DFT results

Calculations on heavily titanium-doped 4H-SiC (P6_3mc) with 1.56% silicon-site substitution (7.6×10²⁰ cm⁻³) (periodic array of neutral dopants, site beside 4 C (quasi-cubic), at the undoped r2SCAN lattice, site symmetry 3m, no spin-orbit coupling) with LAK on r2SCAN geometries (remark: not checked against measurements; another form is close in energy, and other methods may prefer it) yield a ΔE of the lowest split CBM level (doped minus undoped) of -0.119 eV, a CB-edge spectral weight in the lowest split level of 47 %, a conduction band edge shift ΔEc on doping (second-lowest split level) of -0.015 eV, a spectral weight of the second-lowest sublevel of the split CBM of 30 %, a doping-induced shift of the third-lowest CBM sublevel of 0.149 eV and a percentage spectral weight of the third-lowest split CBM level of 16 %.
With r2SCAN on r2SCAN+rVV10 geometries, we obtain for 2H-MoSe2 (P63/mmc) with F on 6.25% of the Se sites (2.0×10²¹ cm⁻³) (bulk layered crystal, periodic array of neutral dopants, at the undoped r2SCAN+rVV10 lattice, site symmetry m, no spin-orbit coupling) (remark: not checked against measurements; another form is close in energy, and other methods may prefer it) a shift ΔE of the lowest CBM-derived majority-spin level upon doping of -0.900 eV, a spectral weight (lowest level of the split CB edge, majority spin) of 7 %, a doping-induced shift of the second-lowest sublevel of the split conduction band edge (majority spin) of -0.097 eV, a spectral weight of level 2 (second-lowest in energy) of the split conduction band edge, majority spin of 35 %, a doping shift of the third-lowest level of the split conduction-band edge in the majority-spin channel of -0.001 eV and a majority-spin weight of the third-lowest level split from the CBM of 11 %.
With TASK on r2SCAN geometries, we obtain for MgZnO₂ (Pmc21) with 12.5% of the Zn sites occupied by Mo (2.6×10²¹ cm⁻³) (ordered alloy, periodic array of neutral dopants, at the undoped r2SCAN lattice, site symmetry m, no spin-orbit coupling) (remark: not checked against measurements; the host is distorted throughout the cell; another form is close in energy, and other methods may prefer it; the conduction band edge is ill-defined) an energy shift of the lowest minority-spin split CBM level relative to the undoped host of -2.319 eV, a spectral weight of the lowest minority-spin CBM-derived level of 24 %, a doping-induced energy shift of the second-lowest CBM sublevel, minority spin of 0.933 eV, a CBM spectral weight in the second lowest of its split levels (minority spin) of 25 %, a minority-spin ΔECB of the third-lowest split conduction band edge level on doping of 1.553 eV and a minority-spin spectral weight of the third-lowest split conduction-band-edge level of 32 %.
Calculations on 2H-MoTe₂ (space group P63/mmc) with Ti replacing 4.17% of the Mo atoms (5.4×10²⁰ cm⁻³) (bulk layered crystal, periodic array of neutral dopants, at the undoped r2SCAN+rVV10 lattice, site symmetry mm2, no spin-orbit coupling) with r2SCAN on r2SCAN+rVV10 geometries (remark: not checked against measurements; another form is close in energy, and other methods may prefer it; its carriers are neither clearly free nor bound) yield a shift ΔE of the lowest CBM-derived majority-spin level upon doping of -0.168 eV, a spectral weight (lowest level of the split CB edge, majority spin) of 17 %, a doping-induced shift of the second-lowest sublevel of the split conduction band edge (majority spin) of 0.013 eV, a spectral weight of level 2 (second-lowest in energy) of the split conduction band edge, majority spin of 44 %, a doping shift of the third-lowest level of the split conduction-band edge in the majority-spin channel of 0.065 eV and a majority-spin weight of the third-lowest level split from the CBM of 30 %.
Calculations on heavily oxygen-doped 4H-SiC (P6_3mc) with 1.56% carbon-site substitution (7.6×10²⁰ cm⁻³) (periodic array of neutral dopants, site beside 4 Si (quasi-cubic), at the undoped r2SCAN lattice, site symmetry m, no spin-orbit coupling) with HSE06 on r2SCAN geometries (remark: not checked against measurements; another form is close in energy, and other methods may prefer it) yield a ΔE of the lowest split CBM level (doped minus undoped) of 0.002 eV, a CB-edge spectral weight in the lowest split level of 61 %, a conduction band edge shift ΔEc on doping (second-lowest split level) of 0.089 eV, a spectral weight of the second-lowest sublevel of the split CBM of 14 %, a doping-induced shift of the third-lowest CBM sublevel of 0.434 eV and a percentage spectral weight of the third-lowest split CBM level of 13 %.
Calculations on Fd-3m Ge with [Cd_Ge] = 1.4×10²¹ cm⁻³ (3.12% of lattice sites) (periodic array of neutral dopants, at the undoped r2SCAN lattice, no spin-orbit coupling, conduction band edge taken at L) with HSE06 on r2SCAN geometries (remark: not checked against measurements) yield a ΔE of the lowest split CBM level (doped minus undoped) of 0.062 eV, a CB-edge spectral weight in the lowest split level of 71 %, a conduction band edge shift ΔEc on doping (second-lowest split level) of 0.454 eV and a spectral weight of the second-lowest sublevel of the split CBM of 15 %.
With r2SCAN on r2SCAN+rVV10 geometries, we obtain for 2H-WSe₂ (space group P63/mmc) with Si replacing 2.08% of the Se atoms (6.7×10²⁰ cm⁻³) (bulk layered crystal, periodic array of neutral dopants, at the undoped r2SCAN+rVV10 lattice, no spin-orbit coupling) (remark: not checked against measurements) a ΔE of the lowest split CBM level (doped minus undoped) of -0.061 eV, a CB-edge spectral weight in the lowest split level of 30 %, a conduction band edge shift ΔEc on doping (second-lowest split level) of 0.038 eV and a spectral weight of the second-lowest sublevel of the split CBM of 60 %.
With TASK on r2SCAN geometries, we obtain for As-doped InGaZnO₄ (R3m, 11.1% of Zn sites substituted, 1.4×10²¹ cm⁻³) (crystal with Ga and Zn in separate layers, periodic array of neutral dopants, at the undoped r2SCAN lattice, site symmetry 1, no spin-orbit coupling) (remark: not checked against measurements; another form is close in energy, and other methods may prefer it) a ΔE of the lowest split CBM level (doped minus undoped) of -1.980 eV, a CB-edge spectral weight in the lowest split level of 12 %, a conduction band edge shift ΔEc on doping (second-lowest split level) of 0.132 eV and a spectral weight of the second-lowest sublevel of the split CBM of 84 %.
With r2SCAN meta-GGA, we obtain for InAlP₂, P-4m2 phase, with 6.25% of P replaced by S (1.4 × 10^21 cm^-3) (ordered alloy, periodic array of neutral dopants, at the undoped r2SCAN lattice, no spin-orbit coupling) (remark: not checked against measurements) a ΔE of the lowest split CBM level (doped minus undoped) of -0.228 eV, a CB-edge spectral weight in the lowest split level of 38 %, a conduction band edge shift ΔEc on doping (second-lowest split level) of 0.036 eV, a spectral weight of the second-lowest sublevel of the split CBM of 50 %, a doping-induced shift of the third-lowest CBM sublevel of 0.088 eV and a percentage spectral weight of the third-lowest split CBM level of 9 %.
With HSE06 on r2SCAN geometries, we obtain for Zn₂SnO₄ (P₄₁₂₂) with 12.5% of the Zn sites occupied by Zr (3.1×10²¹ cm⁻³) (periodic array of neutral dopants, site beside 4 O, at the undoped r2SCAN lattice, site symmetry 1, no spin-orbit coupling) (remark: not checked against measurements; the host is distorted throughout the cell; another form is close in energy, and other methods may prefer it; the conduction band edge is ill-defined) a ΔE of the lowest split CBM level (doped minus undoped) of -1.675 eV, a CB-edge spectral weight in the lowest split level of 37 %, a conduction band edge shift ΔEc on doping (second-lowest split level) of 1.047 eV and a spectral weight of the second-lowest sublevel of the split CBM of 42 %.